r2SCAN gives Si solute at the coincidence interface between Ru(0001) and Ti(0001) (most favourable solute site, one atom per 1.01 nm² of interface, 16:13 surface-cell matching, twisted by 13.9°, Ti lattice strained 2.2% and 2.2%) (remark: an idealized interface, with no sites tried inside the Ti; a lower structure may exist) a distance between the silicon solute and its closest ruthenium neighbor of 2.40 Å, a distance between the silicon solute and its closest titanium neighbor of 2.47 Å, a Hirshfeld magnetic moment of the Si solute of 0.00 μ_B and a Voronoi volume of the Si solute of 13.1 Å^3.